## MgRh2P [Pnma]
r2SCAN, at 300 K with vibrations results
r2SCAN volume at room temperature including vibrational effects: 14.45 A^3/atom

## GdAlO3 perovskite [#62]
hybrid HSE06, quasi-harmonic to first order results
coefficient of linear thermal expansion αL at room temperature, averaged over directions (HSE06 hybrid functional): 6.9 ppm/K
mean αL (HSE06, 300–1000 K): 8.6 ppm/K
Grüneisen γ (300 K, HSE06): 1.38
HSE06 thermal pressure coefficient at room temperature: 4.04 MPa/K

## monoclinic BiTeSe [#12]
r2SCAN results
net magnetization: 0.00 μB/atom

## monoclinic Ni2V4O9 [#9], gap: HSE06, wavelength: 325, period: 89, width: 27, height: 134
Meep, on r2SCAN+U with the gap of HSE06 results
extinction ratio of the wire grid at 325 nm: 3.9 dB
pass-axis transmittance of the wire grid at 325 nm: 88 %

## rhombohedral K2Sn2O3 [#166]
r2SCAN+rVV10 results
shear modulus G: 26 GPa
elastic modulus (E): 63 GPa

## rhombohedral BaAl2Sb2O7 [#155], (10-14) surface plane
r2SCAN results
remark: perhaps lowered by a distortion
surface energy per unit area: 0.90 J/m2

## tetragonal Cu12Al3Si [#123]
r2SCAN results
ρ: 7.59 g/cm^3
decomposition energy ΔEd (compound minus competing phases): 16 meV/atom
E_coh: 4.04 eV per atom
DOS at the Fermi level: 0.28 per eV per atom

## tetragonal La3V2N6 [#139]
PBEsol results
300 K nanowire resistivity for a square cross section 8 nm on a side: 62.1 μΩ-cm

## corundum-type Mg4Ta2O9, temperature: 300, mass of: Mg, mass: 65.4
Boltzmann equation in r2SCAN, with Mg's mass set to 65.4 results
coherence fraction κC/(κP + κC) at room temperature from r2SCAN BTE calculations with one element's mass modified: 6.25 %
Γ_4ph/Γ_total of heat-carrying phonons at room temperature (r2SCAN, BTE, mass of one element changed): 4.8 %
phonon MFP at 50% κL accumulation at room temperature from the r2SCAN BTE with the atomic mass of one element modified: 71.4 nm
BTE-calculated LTC along the a axis at room temperature using r2SCAN with one element assigned a different mass: 7.23 W/m-K
b-axis lattice thermal conductivity at room temperature (BTE, r2SCAN) with the atomic mass of one element changed: 7.23 W/m-K
lattice thermal conductivity along the c axis at room temperature (BTE, r2SCAN, one element's mass modified): 8.25 W/m-K

## tetragonal Li2CN2 [#139]
r2SCAN results
r2SCAN-calculated ε_inf: 2.62

## CdGeO3 ilmenite [#148], (0001) surface plane
r2SCAN results
surface energy per unit area: 0.74 J/m2

## hexagonal LiBC [#194]
optB86b-vdW results
ρ: 2.17 g/cm^3
decomposition energy ΔEd (compound minus competing phases): -82 meV/atom